Computed values

Hf4C3 in R-3m / r2SCAN / rms displacement at 298 K (Hf, c): 0.050 Å / rms displacement at 298 K (Hf, perpendicular to c): 0.053 Å / rms displacement at 298 K (C, c): 0.063 Å / rms displacement at 298 K (C, perpendicular to c): 0.061 Å
beta-KSiH₃ in Pnma / r2SCAN / rms displacement at 298 K (H, a): 0.205 Å / rms displacement at 298 K (H, b): 0.209 Å / rms displacement at 298 K (H, c): 0.228 Å